First-principles data

Within DFT (r2SCAN), HfPt2Si(130) surface (No. 63) is found to have an E_surf of 1.79 J/m^2.
Within r²SCAN+U, Fe4Ta2O9 (Cc) is found to have a calculated energy gap of 2.48 eV.
Within PBEsol+DMFT at 600 K, paramagnetic, BaSm2CoO5 (Immm) (remark: 4f moments left out; 4f levels left out) is found to have a largest single-axis instantaneous local moment from dynamical mean-field theory of 2.87 μ_B, a largest long-time local moment (z component, paramagnetic DMFT) of 2.83 μ_B and a paramagnetic bandgap Eg calculated with DMFT of 2.03 eV.
Within DFT (r2SCAN), TlCsSe2 (No. 140) is found to have a calculated energy gap of 1.39 eV.
Within DFT (r2SCAN), double perovskite RuNdSr2O6 is found to have a formation energy per atom of -2.64 eV per atom.
RuLiK2H6 (No. 164) was studied in hybrid DFT (HSE06), where its calculated minimum vertical gap between the valence and conduction bands equals 2.46 eV.
Within DFT (r2SCAN), orthorhombic BeSiN2 (No. 33) is found to have a shear elastic modulus of 188 GPa and a modulus of elasticity of 445 GPa.
Within DFT (r2SCAN), KSbTeO6 (No. 163) is found to have a formation energy per atom of -1.50 eV per atom.
InSe3 (P1) was studied in r²SCAN+rVV10, where its formation energy per atom equals -0.36 eV per atom.
Within G₀W₀@r²SCAN, before the exciton, Y2WO6 (P212121) is found to have a calculated G₀W₀ quasiparticle gap (excitonic effects neglected) of 5.28 eV.
Fe3NiAs4 (Pm) was studied in DFT (r2SCAN), where its shear elastic modulus equals 77 GPa and its modulus of elasticity equals 184 GPa.
Cr3Ta2B4 (No. 12) (double counting: fixed, bands: r2scan, kelvin: 600) was studied in r²SCAN+DMFT at 600 K with a fixed double counting, paramagnetic, where its Eg (DMFT, paramagnetic) equals 0.0 eV, its correlation-induced mass enhancement calculated with DMFT equals 1.27, its γ per formula unit (DMFT) equals 16.7 mJ/(mol K²), its largest long-time local moment (z component, paramagnetic DMFT) equals 0.31 μ_B and its largest single-axis instantaneous local moment from dynamical mean-field theory equals 1.91 μ_B.
InTl2NaF6 (No. 225) was studied in AFQMC on cohesion (against r²SCAN), where its ΔE_coh (AFQMC − DFT) equals 0.02 eV per atom.
Within DFT (r2SCAN), InCo2Y(001) surface (No. 51) is found to have a work function φ of 3.98 eV.
La2Mn3Cu9Sb7 (P-6) was studied in DFT (r2SCAN) (remark: the magnetic order is undecided), where its net spin moment equals 0.23 μ_B/atom.
The (111) surface of Fe6Al2B (Fm-3m) was studied in DFT (r2SCAN), where its E_surf equals 2.02 J/m^2.
Within hybrid DFT (HSE06), ZrCl4 (No. 13) is found to have a calculated energy gap of 4.76 eV.
Within r²SCAN+rVV10, Mn3NaTe6 (No. 164) is found to have a density ρ of 6.04 g/cm^3, a decomposition energy ΔEd (compound minus competing phases) of 18 meV atom⁻¹, a cohesive energy of 3.18 eV per atom and a D(EF) of 0.39 per eV per atom.
Co3CuN (Pm-3m) was studied in DFT (r2SCAN), where its bulk modulus B0 equals 214 GPa.
SnZnLa (No. 194) was studied in r²SCAN with spin-orbit coupling, where its Eg (r2SCAN+SOC) equals 0.00 eV.
Within r²SCAN0, NaBaP3O9·3H2O (No. 2) is found to have a calculated energy gap of 8.41 eV.
Within r²SCAN+U, CuMn2O6 (P-31m) is found to have a shear elastic modulus of 76 GPa and a modulus of elasticity of 198 GPa.
Within AFQMC on cohesion (against r²SCAN), GePN3 (No. 4) is found to have a ΔE_coh (AFQMC − DFT) of 0.07 eV per atom.
K3OCl (No. 62) was studied in DFT (r2SCAN), where its formation energy per atom equals -1.58 eV per atom.
Within r²SCAN+DMFT at 600 K with a fixed double counting, V2CrTe4 (No. 8) is found to have a percentage of magnetic-ion-derived states at the poorer edge of the DMFT gap Eg, reported as 0 if Eg is zero or set by a wide band of 0.00 %.
BaY2Si2O7F2 (P-1) was studied in DFT (r2SCAN), where its calculated energy gap equals 5.86 eV.
CdBa2S3 (No. 62) (gap: G0W0, wavelength: 589, thickness: 500) was studied in r²SCAN with independent particles and G0W0's gap, at long wavelengths, where its long-wavelength refractive index (IPA) equals 2.18 and its independent-particle birefringence Δn in the long-wavelength limit equals 0.029.
Within DFT (r2SCAN), the (211) surface of Zr2Co2In (P4/mbm) is found to have an E_surf of 1.88 J/m^2.
Within DFT (r2SCAN), ScS (No. 194) is found to have a shear elastic modulus of 68 GPa and a modulus of elasticity of 167 GPa.
Within DFT (r2SCAN), Hf8MnTe6 (No. 59) is found to have a formation energy per atom of -0.68 eV per atom.
RhPuB4 (No. 55) was studied in DFT (r2SCAN), where its net spin moment equals 0.00 μ_B/atom.
Measurements on MgSe (Fm-3m) find a formation enthalpy of -272 kJ/mol (NaCl type (B1), 298 K). Measurements on MgSe (phase not stated) find a cohesive energy of 662 kJ/mol (heats of formation). B1 MgSe was studied in the RPA on formation and cohesion (on r²SCAN's orbitals), where its RPA cohesive energy equals 3.40 eV per atom and its formation energy from exact exchange plus RPA correlation (EXX+RPA) equals -1.527 eV per atom.